Computed values

DFT-r2SCAN run on AlMg14Y [Amm2] finished: occupation n_4d per Y atom = 3.0, centre of gravity of the occupied Y 4d states with respect to the Fermi energy = -1.34 eV, occupation n_3p per Al atom = 3.3, centre of gravity of the occupied Al 3p states with respect to the Fermi energy = -2.30 eV
DFT-r2SCAN run on Zr5Ti5Sn6 [Amm2] finished: occupation n_5p per Sn atom = 3.1, centre of gravity of the occupied Sn 5p states with respect to the Fermi energy = -2.89 eV